SrCu2S2 [I4/mmm] | PET-MAD-S 1.6 (machine-learned potential) | G_VRH 34.90 GPa | isotropic Young's modulus in the Voigt–Reuss–Hill (VRH) scheme 90.71 GPa | elastic tensor component C11 166.8 GPa | elastic tensor component C12 20.78 GPa | elastic tensor component C13 39.94 GPa | elastic tensor component C33 144.2 GPa